First-principles data

Task: estimate the optB88-vdW on rev-vdW-DF2 geometries result for an ordered monolayer of the carboxylic acid C3H6O2 (R-COOH → RCOO* + ½ H2, R = ethyl) on uncoated TiN(100) substrate (2-molecule cell, 4.48 molecules/nm²) (remark: not checked against measurements).
Answer: reaction energy per molecule relative to the uncoated surface and gas-phase molecules (negative = favorable) -2.63 eV